Calculated properties

InPt2Hf (P4/mmm, tetragonal) by DFT-PBEsol (remark: without LO-TO splitting) => highest phonon wavenumber at q = 0 (without LO–TO splitting) 166 cm⁻¹
Hf3S4Se2 (P3m1, trigonal) by HSE06+D3(BJ) => bulk modulus 45 GPa